Simulation summary

With rev-vdW-DF2, we obtain for the band of the N-N stretch of NH2 bonded to N and Ru (mixed with the wag of NH2 bonded to N and Ru; one mode per cell) at the reacting site after the step O-Ru(EtCp)* + N2H4 → O-Ru(NHNH2)* + EtCpH (earlier: Ru(EtCp)(dmpd) binds at O-H and loses dmpd as Hdmpd; dmpd = 2,4-dimethylpentadienyl) on low-cristobalite SiO$_2$(101) (single-silanol coverage: 4.9 nm⁻²) (in-plane cell area of 1.6 nm²) (remark: the product may have lower forms) an average length of the bonds undergoing the stretching vibration of 1.433 Å.